Computed values

Calculations on a BiBrTe/MoTeSe heterobilayer with r²SCAN+rVV10 with HSE06 band edges (remark: this method failed a lab check: barrier for holes) yield a VBO (MoTeSe relative to BiBrTe) of 0.093 eV. Calculations on the 197Au Mössbauer resonance in AuYSe2 (space group #46) with r²SCAN yield a quadrupolar splitting for Au of -3.25 mm/s, an Au-site Vzz of -28.7 ×10²¹ V/m² and an asymmetry parameter η of the Au EFG tensor of 0.64. With r²SCAN + spin-orbit coupling, we obtain for FePd6Bi (space group Fm-3m) a magnetocrystalline anisotropy constant of -0.15 MJ/m³ and a MAE of -0.12 meV per magnetic atom. Calculations on Co5Si (space group #12) with r²SCAN + spin-orbit coupling yield a magnetocrystalline anisotropy constant of 0.49 MJ/m³, a MAE of 0.040 meV per magnetic atom, a μ₀H_K of 0.82 T, a magnetic hardness parameter of 0.52 and a theoretical maximum energy product of 454 kJ/m³. Calculations on La6GeN4 (space group #63) with r²SCAN yield a shortest La–N bond length of 2.52 angstrom and a shortest La–Ge bond length of 3.05 angstrom. With r²SCAN+rVV10, we obtain for the 197Au Mössbauer resonance in Au2Cs6OCl2 (space group #12) a quadrupolar splitting for Au of -0.28 mm/s, an Au-site Vzz of -2.50 ×10²¹ V/m² and an asymmetry parameter η of the Au EFG tensor of 0.64. Calculations on BiFe2GaO6 (space group C2/c) with r²SCAN + spin-orbit coupling yield a Fe orbital magnetic moment (spin quantization axis along [302]) of 0.017 μB and an orbital magnetic moment of iron with spins along the b axis of 0.016 μB. Calculations on the 189Os Mössbauer resonance in OsGe2 (osmium digermanide) (space group #12) with r²SCAN yield a signed quadrupole coupling constant (QCC) of Os of 16.23 mm/s, an Os-site Vzz of 22.8 ×10²¹ V/m² and an asymmetry parameter η of the Os EFG tensor of 0.67.